formula	case	method	remark	energy change on moving the solute from a substitutional site in bulk Ir to the segregation site [eV]
Cu at the Σ5 (310)[001] symmetric tilt grain boundary in fcc Ir	substituting on the most open Ir site, one solute atom per 0.94 nm²	r2SCAN	this method missed its lab check	-0.23